First-principles data

We ran HSE06 on r²SCAN geometries on a Zn atom (bonded to 2 O and 2 H; to 3 O without the defect; 1.55 Å from the defect) at an O vacancy holding two H (charge 0; as two H on metals; the missing O was bonded to 4 Zn; nearest metals Zn at 1.6 Å, Zn at 1.8 Å, Zn at 2.3 Å, Zn at 2.6 Å and Zn at 3.4 Å) in a-Ga-Zn-O (cation ratio Ga:Zn = 1:2) (remark: such values missed their lab check; a learned potential made the glass; the sign means little, as η is near 1) and found that its C_Q(⁶⁷Zn) is 15.5 MHz.